DFT results

Calculations on Ga$_2$Po$_5$ (I4/m) with r2SCAN shifted to the HSE06 gap + SOC yield a calculated absorption onset relative to the band gap of 0.08 eV, a photon energy at which the direct absorption coefficient reaches 10 μm⁻¹ of 0.99 eV, a direct absorption coefficient at 589 nm of 59 per μm and a η$_{max}$ of an ideal 0.5 μm thick solar cell (direct transitions only) of 18.8 %.
With r2SCAN+rVV10 shifted to the HSE06 gap, we obtain for OsCl2F3 (P-1) a static refractive index n(0) of 1.97, a high-frequency relative permittivity of 3.89, a refractive index at 589 nm of 2.13, a long-wavelength birefringence of 0.329, a Δn at 589 nm of 0.432 and a photon energy at which the direct absorption coefficient reaches 1 μm⁻¹ of 2.61 eV.
With r2SCAN+rVV10, we obtain for PdC10N2H10Cl2 (P-1) a K$_0$ of 14 GPa.
With r2SCAN+rVV10, we obtain for C17H14S (P-1) an average Bader volume of C of 10.5 Å3, an average Bader volume of H of 6.6 Å3 and an average Bader volume of S of 27.3 Å3.
With r2SCAN+rVV10, we obtain for YbSbI$_6$ (C2) a formation enthalpy of -0.9 eV atom⁻¹.
Calculations on YMg2Pt2 (Cmc21) with r2SCAN yield a bare Drude plasma energy of 3.77 eV, a smallest principal Drude plasma energy ħω_p of 3.67 eV, an energy of the lowest-lying plasmon of 9.91 eV, a negative of the ratio of the real to the imaginary part of the permittivity at 633 nm of 0.67, an absorptance averaged over the solar spectrum in the opaque limit of 35 % and a luminous transmittance T$_{lum}$ for a 10 nm thin film of 32 %.
With r2SCAN+rVV10, we obtain for La$_3$MgO (Pmmm) a G-modulus of 26.1 GPa, a modulus of elasticity in tension of 66.0 GPa, a Poisson's ratio of 0.26, a ρ of 5.61 g/cm3, a bulk modulus −V(∂P/∂V) of 45.4 GPa and a universal anisotropy of 0.41.
With r2SCAN, we obtain for Ca$_2$Pd$_2$Ag (C2/c) a reflectivity (450 nm) of 46 %, a reflectivity (550 nm) of 50 %, a reflectivity (633 nm) of 54 % and a reflectivity (650 nm) of 55 %.
Calculations on Fe$_7$Co (P4/mmm) with r2SCAN yield a d ln μ/d ln V of the magnetic moment μ of 0.56 and a bulk modulus −V(∂P/∂V) of 180 GPa.
With r2SCAN+U, we obtain for KCaCrF$_6$ (P$\bar{3}$1c) a valence band edge splitting ΔE$_v$ between spin channels of 2.32 eV and an onset of opposite-spin states above the bottom of the conduction band of 0.83 eV.
Calculations on Pt$_3$Ge$_4$ (C2/m) with r2SCAN yield a 5d orbital population per Pt atom (occupied states) of 8.9, a DOS-weighted average of E − E$_F$ over occupied Pt 5d states of -4.06 eV, a 4s orbital population per Ge atom (occupied states) of 1.5, a DOS-weighted average of E − E$_F$ over occupied Ge 4s states of -8.67 eV, a 4p orbital population per Ge atom (occupied states) of 2.6 and a DOS-weighted average of E − E$_F$ over occupied Ge 4p states of -3.97 eV.
With r2SCAN, we obtain for LaIrPdSb$_2$ (P4/nmm) a 4d orbital population per Pd atom (occupied states) of 9.4, a DOS-weighted average of E − E$_F$ over occupied Pd 4d states of -3.13 eV, a 5s orbital population per Sb atom (occupied states) of 1.5, a DOS-weighted average of E − E$_F$ over occupied Sb 5s states of -10.19 eV, a 5p orbital population per Sb atom (occupied states) of 3.3 and a DOS-weighted average of E − E$_F$ over occupied Sb 5p states of -3.84 eV.